At the optB86b-vdW level, ordered Al0.5Ga0.5Se2 (P1) (remark: doubtful: it includes the strain energy of another functional's geometry) shows an alloy formation enthalpy from the P-1 parent compounds GaSe2 and AlSe2 of 1.335 meV/atom.
At the r2SCAN+D4 level, ordered Al0.75Ga0.25Se2 (P1) (remark: doubtful: it includes the strain energy of another functional's geometry) shows an alloy formation enthalpy from the P-1 parent compounds GaSe2 and AlSe2 of 1.313 meV/atom.